Calculated properties

Crystal  Space group  Case  Functional  Remark  Quadrupole coupling constant C_Q(²⁷Al) [MHz]  Spin density integrated over the atom's Voronoi cell [electrons]
AlN  -  complex of a substitutional Ge impurity at the Al site and a substitutional Mg impurity at the Al site, charge -1, spin 1/2, about C1 symmetry, nucleus: Al with 4 N at 1.84 to 1.90 Å, 3.22 Å from the atom with the most spin  r2SCAN on HSE06 geometries  this charge is never the stable one  -4.41  0.014
alpha-Al2O3  R-3c  interstitial Pt, charge +1, spin 1/2, about C1 symmetry, nucleus: Al with 4 O at 1.75 to 1.95 Å and 1 Pt at 2.19 Å, 2.19 Å from the atom with the most spin  r2SCAN on HSE06 geometries  -  -13.4  -0.016